First-principles data

Calculations on the aqueous cleavage of the W-O bond of WO2(OH)-OWO2OH (a cluster model of WO3) by water (helped by NH3) (3 further explicit waters, etchant at 1 mol/L, hydrolysis) with ωB97M-V/C-PCM//B3LYP-D4 (remark: this method missed its lab check; the vibrations don't confirm a saddle; includes the metal's uptake of water; the metal may hold too few waters; forms with a further bridge, which can be much lower, were left out) yield a Gibbs energy of the transition state relative to the separated reactants (W-O breaks, 25 °C) of -70.3 kJ/mol.
Calculations on the aqueous oxidation of the Ge-Ge bond of Ge(GeH3)3-GeH3 (a cluster model of germanium) by H2O2 with HF (3 further explicit waters, etchant at 1 mol/L, its parts already together, one-step oxidation) with ωB97M-V/SMD//B3LYP-D4 (remark: this method missed its lab check; probably too high, as this functional overestimates saddles with a long O-O bond) yield a Gibbs energy of the transition state relative to the separated reactants (2 Ge-O bonds form, Ge-Ge breaks, O-O breaks and H transfer, 25 °C) of 165.2 kJ/mol.
Calculations on the aqueous Si-Si bond oxidation reaction Si(SiH3)F2-SiH3 + H2O2 (cluster model of silicon) (no supplementary explicit waters, 1 mol·L⁻¹ etchant, one-step oxidation pathway) with r2SCAN-D4/SMD//B3LYP-D4 (remark: this method missed its lab check; a closed shell was kept, though an open one is lower) yield a Gibbs energy of the transition state relative to the separated reactants (2 Si-O bonds form, Si-Si breaks, O-O breaks and H transfer, 25 °C) of 64.9 kJ/mol.
With r2SCAN-D4/SMD//B3LYP-D4, we obtain for the aqueous cleavage of the W-O bond of WO2(OH)-OWO2OH (a cluster model of WO3) by acid hydrolysis with H3O⁺ (4 further explicit waters, etchant at 1 mol/L, hydrolysis) (remark: this method missed its lab check; the vibrations don't confirm a saddle; includes the metal's uptake of water; the metal may hold too few waters; forms with a further bridge, which can be much lower, were left out) a Gibbs energy of the transition state relative to the separated reactants (W-O breaks, 25 °C) of 9.4 kJ/mol.
Calculations on the aqueous oxidation of the Ge-H bond of GeH3-H by peracetic acid with HF (microsolvated by 3 additional waters, 1 M etchant with its components preassociated, oxidation in a single step) with ωB97M-V/C-PCM//B3LYP-D4 (remark: this method missed its lab check; probably too high, as this functional overestimates saddles with a long O-O bond) yield a Gibbs energy of the transition state relative to the separated reactants (Ge-O forms, H-O forms, Ge-H breaks, O-O breaks and H transfer, 25 °C) of 147.2 kJ/mol.
With r2SCAN-D4/SMD//B3LYP-D4, we obtain for the aqueous cleavage of the Si-H bond of Si(OSiH3)(SiH3)2-H (a cluster model of silicon's native oxide) by acid hydrolysis with H3O⁺ (microsolvated by 3 additional H2O, c(etchant) = 1 mol/L, direct path without an adduct) (remark: this method missed its lab check; a structure keeps a stray imaginary mode; probably too high, as the hydronium must stay beside the bond) a Gibbs energy of the transition state relative to the separated reactants (Si-O forms, Si-H breaks and 3 H transfers, 25 °C) of 111.7 kJ/mol.
With ωB97M-V/SMD//B3LYP-D4, we obtain for the Si-Br cleavage reaction between the OH⁻ anion and halogen-etched silicon in aqueous media (cluster model: Si(SiH3)3-Br) (microsolvated by 2 additional H2O, c(etchant) = 1 mol/L, direct path without an adduct) (remark: this method missed its lab check; no saddle was found, so a constrained structure stands in for it) a Gibbs energy of the transition state relative to the separated reactants (Si-O forms and Si-Br breaks, 25 °C) of 32.3 kJ/mol.
Calculations on the aqueous-phase reaction in which HO2⁻ oxidizes the Ge-Ge bond of the germanium model cluster GeH2(GeH3)-GeH3 (microsolvated by 6 additional waters, 1 mol/L etchant, concerted oxidation) with ωB97M-V/SMD//B3LYP-D4 (remark: this method missed its lab check; probably too high, as this functional overestimates saddles with a long O-O bond) yield a Gibbs energy of the transition state relative to the separated reactants (2 Ge-O bonds form, Ge-Ge breaks and O-O breaks, 25 °C) of 123.7 kJ/mol.